1. Ta5NbN6 in Imm2, +1.6% biaxial strain in the (001) plane, other dimensions held: PBE mean distance to the nearest neighbour 2.109 Å, shortest distance from Nb to its first shell of neighbours 2.066 Å, longest distance from Nb to its first shell of neighbours 2.078 Å
2. InGa2Al2N5 in R3m, +3% uniaxial strain along [1-100], other dimensions held: PBEsol mean distance to the nearest neighbour 1.944 Å, shortest distance from Al to its first shell of neighbours 1.872 Å, longest distance from Al to its first shell of neighbours 1.984 Å
3. trigonal NbSeS in #164, using the MoSeS cell parameters: r2SCAN+D3(BJ) mean distance to the nearest neighbour 2.501 Å, mean distance from the Nb site to its 6 nearest neighbours 2.501 Å
4. tetragonal NbTiN₂ in #123, using the HfTiN₂ cell parameters: PBEsol mean distance to the nearest neighbour 2.183 Å, mean distance from the Nb site to its 6 nearest neighbours 2.186 Å
5. trigonal HfSi₇C₈ in #156, using the GeSi₇C₈ cell parameters: LDA mean distance to the nearest neighbour 1.864 Å, mean distance from the Hf site to its 4 nearest neighbours 2.058 Å
6. orthorhombic Pt₂Ge₃ in #62, +2.4% axial strain along [001] at fixed cross-section: r²SCAN mean distance to the nearest neighbour 2.525 Å, shortest distance from Ge to its first shell of neighbours 2.508 Å, longest distance from Ge to its first shell of neighbours 2.644 Å
7. orthorhombic TaNbC₂ in #51, using the TaNbN₂ cell parameters: PBEsol mean distance to the nearest neighbour 2.194 Å, mean distance from the C site to its 6 nearest neighbours 2.195 Å
8. InS (indium(II) sulfide), atomically thin sheet, using the InSe cell parameters: PBE mean distance to the nearest neighbour 2.592 Å, height between the outermost atoms 5.003 Å, mean distance from the S site to its 3 nearest neighbours 2.592 Å